DFT results

Calculations on the band of the Si-O stretch of OH bonded to Si (mixed with the motion of the slab's own bonds; the lower in wavenumber of 2 such; one mode per cell) at the reacting site after the step O-Hf(C5H5)(NMe2)2* → O-HfH(C5H5)(NMe2)* + MeN=CH2 (earlier: HfCp(NMe2)3 binds at O-H and loses NMe2 as HNMe2) on OH-terminated α-cristobalite SiO2(101) with 4.9 single Si-OH groups per nm² (supercell cross-section 1.6 nm²) with r2SCAN+rVV10 (remark: the product may have lower forms) yield a mean length of the stretching bonds of 1.628 Å, a Cartesian force constant between the bond's two atoms (along the bond) of 26.2 eV/Å² and a share of the named motion in the band of 74 %.

With rev-vdW-DF2, we obtain for the band of the O-H stretch of OH bonded to Si (2 modes per cell) at the reacting site before the step O-H* + Hf(NMe2)4 → O-Hf(NMe2)3* + HNMe2 on Si0.5Ge0.5(100) surface with OH on the dimer Si and H on the dimer Ge, in a zigzag pattern along each row (supercell cross-section 1.2 nm²) (remark: one random arrangement of the alloy) a mean length of the stretching bonds of 0.973 Å.

With rev-vdW-DF2, we obtain for the band of the Si-O stretch of O bonded to three Mg and Si (mixed with the symmetric Mg-O stretch of O bonded to three Mg and Si; one mode per cell) at the reacting site after the step O-H* + SiMe3(NMe2) → O-SiMe3* + HNMe2 on MgO(111) bearing 13.1 bridging OH per nm² (supercell cross-section 0.9 nm²) (remark: the product may have lower forms) a mean length of the stretching bonds of 1.635 Å.

With rev-vdW-DF2, we obtain for the band of the symmetric N-C stretch of CH3 bonded to N (the lower in wavenumber of 2 such; one mode per cell) at the reacting site after the step N-H* + Hf(NMe2)4 → N-Hf(NMe2)3* + HNMe2 on a-Si3N4 surface (4.3 NH2 nm⁻², 4.3 NH nm⁻²) (supercell cross-section 1.2 nm²) (remark: one small patch, and a learned potential made the glass; the product may have lower forms) a mean length of the stretching bonds of 1.485 Å.